Calculated properties

Ca2TiZrO6 (P4/mmm, No. 123), pressurized to 8 GPa / mBJ / electron effective mass 0.73 electron masses
Cd3Br4Cl2 (P-1, No. 2) / LDA / electron effective mass 0.26 electron masses